Calculated properties

NaMn5Cl12 [C2/m] | hybrid DFT (HSE06) | computed band gap 0.56 eV
CaGeIn2 [#123] | hybrid DFT (HSE06) | computed band gap 0.00 eV
HgRuTh [#63] | DFT (r2SCAN) | position of the reflectivity dip 560 nm | reflectance at the dip minimum 52 %
AlNaOS [#26] | r²SCAN shifted to the HSE06 gap | energy at which direct absorption first reaches 1 per micrometre 5.17 eV | computed blueshift of the absorption onset from the bandgap 0.46 eV | energy at which direct absorption first reaches 10 per micrometre 5.93 eV | direct optical absorption coefficient α at λ = 589 nm 0.00 per μm | ideal PCE at 0.5 μm absorber thickness (direct transitions only) 0.0 %
Mn2O8PaRb3 [#5] | r²SCAN+U shifted to the HSE06 gap | refractive index n (λ → ∞) 1.97 | ε_inf 3.88 | n(589 nm) 2.12 | birefringence in the long-wavelength limit 0.119 | birefringence at a wavelength of 589 nm 0.118 | energy at which direct absorption first reaches 1 per micrometre 2.38 eV
Ba2Pt4Ga3Ge [P-4m2] | DFT (r2SCAN) | reflectance at 450 nm 42 % | reflectance at 550 nm 65 % | reflectance at 633 nm 66 % | reflectance at 650 nm 66 %
AlAu2GaLa [#129] | DFT (r2SCAN) | shortest Au–Al distance 2.51 angstrom | shortest Au–Ga distance 2.63 angstrom | shortest La–Au distance 3.38 angstrom
Mg8IrPt2 [C2/m] | DFT (r2SCAN) | unscreened Drude plasma energy 5.23 eV | minimum unscreened plasma energy over polarizations 4.49 eV | energy of the lowest plasmon mode 13.17 eV | −Re(ε)/Im(ε) at a wavelength of 633 nm 0.87 | fraction of incident sunlight absorbed by an opaque specimen 30 % | visible light transmittance of a 10 nm film 33 %
Cu2Pd9Sc [#123] | DFT (r2SCAN) | colour parameter L* 81 | CIELAB a* 3 | CIE b* 0.00 | C* (CIELAB color) 3
Co3Pt [#47] | DFT (r2SCAN) | net magnetic moment μ 1.56 μ_B/atom
As2BHf6 [#189] | DFT (r2SCAN) | average volume per atom 17.9 Å³ per atom
Al3Au2PtZr3 [#189] | DFT (r2SCAN) | elastic stiffness constant C11 233 GPa | elastic stiffness constant C12 99.7 GPa | elastic stiffness constant C13 118 GPa | elastic stiffness constant C33 233 GPa | elastic stiffness constant C44 102 GPa
S5Sm2Sn [#55] | hybrid DFT (HSE06) (remark: 4f levels left out) | computed band gap 0.75 eV
CuPd2Zr [#59] | DFT (r2SCAN) | shortest Pd–Cu distance 2.73 angstrom | shortest Zr–Pd distance 2.73 angstrom
BaF4 [#166] | hybrid DFT (HSE06) | computed band gap 3.13 eV
CuNi2Zr2 [#127] | DFT (r2SCAN) | unscreened Drude plasma energy 4.11 eV | minimum unscreened plasma energy over polarizations 3.78 eV | energy of the lowest plasmon mode 15.15 eV | −Re(ε)/Im(ε) at a wavelength of 633 nm 0.06 | fraction of incident sunlight absorbed by an opaque specimen 40 % | visible light transmittance of a 10 nm film 21 %
C12H8FeN4S2 [C2/c] | r²SCAN+rVV10 | principal EFG component V_zz at the Fe site 6.03 ×10²¹ V/m² | Fe quadrupolar asymmetry parameter η_Q 0.19 | principal EFG component V_zz at the S site 21.6 ×10²¹ V/m² | S quadrupolar asymmetry parameter η_Q 0.45 | unsigned quadrupole coupling constant (QCC) of S 36.3 MHz | highest nuclear quadrupole resonance frequency of sulfur 18.7 MHz
Ge2NiRhY [#129] | DFT (r2SCAN) | worst-axis resistivity scaling figure of merit ρ_0 × λ 45.9 ×10⁻¹⁶ Ω m²
Ag2Mg2Zn [#12] | DFT (r2SCAN) | Bader partial charge averaged over Mg sites 1.51 e | Bader partial charge averaged over Ag sites -1.21 e | Bader partial charge averaged over Zn sites -0.60 e
EuGa2(SeO3)4 [P2/m] | r²SCAN shifted to the HSE06 gap | computed blueshift of the absorption onset from the bandgap 0.06 eV | energy at which direct absorption first reaches 10 per micrometre 2.86 eV | direct optical absorption coefficient α at λ = 589 nm 0.00 per μm | ideal PCE at 0.5 μm absorber thickness (direct transitions only) 15.1 %
NiRh4Zn3 [Pmmm] | DFT (r2SCAN) | PDOS(E_F) of nickel 3d orbitals per eV per atom of Ni 0.85 | PDOS(E_F) of rhodium 4d orbitals per eV per atom of Rh 0.77 | PDOS(E_F) of zinc 3d orbitals per eV per atom of Zn 0.022
B2Ir3Mg [#191] | DFT (r2SCAN) | worst-axis resistivity scaling figure of merit ρ_0 × λ 19.0 ×10⁻¹⁶ Ω m²
InO12Rb4U3 [#139] | r²SCAN+U | formation energy per atom -2.82 eV/atom
Ag2AuMg [#123] | DFT (r2SCAN) | reflectance at 450 nm 84 % | reflectance at 550 nm 88 % | reflectance at 633 nm 85 % | reflectance at 650 nm 84 %